Simulation summary

Al₄RhMg₂Ge₂ (space group C2/m), neutral vacant germanium site, 36-atom cell, from the pure elements; mBEEF (remark: doubtful: it includes the strain energy of another functional's geometry); formation enthalpy 1.62 eV
GeAs₂ (space group Pbam), 2D sheet, 2 layers; HSEsol; calculated energy band gap 1.33 eV; vs observed: bulk GeAs2 (orthorhombic GeAs2 type, Pbam): band gap 1.06 eV
CuCa₂SrF₈ (space group P1̄); MS0; largest on-site spin moment 0.787 μ_B
Rb₂TeO₂F₄ (space group I4/m), neutral vacant rubidium site, 36-atom cell; optB88-vdW; calculated widest band gap in the vicinity of the Fermi level 3.339 eV; calculated E_LUMO − E_HOMO 0.000 eV
Ag₂RhSr₄ (1 1 0) surface (space group C2/m), 4.4 Å film; HSE06; calculated energy band gap 0.00 eV
Ag₄Au₃ (0 1 0) surface (space group Immm), 6.1 Å film; EAM (force field); surface energy 1.01 J/m^2
Nb6Mo (space group C2/m), (100) surface, 10.2 Å film; PBEsol; surface energy 2.62 J/m^2
ZnSrO₂ (space group P3₁21), neutral interstitial zinc, 36-atom cell; r2SCAN; maximum host-atom displacement 0.775 Å